Computed values

compound	symmetry	system	functional	formation energy [eV]
Au1 Sn2 Zr6	P31m, #157	neutral Sn antisite on the Zr site (4-fold site), 27-atom host supercell, chemical potentials taken from the elemental phases	r2SCAN	0.3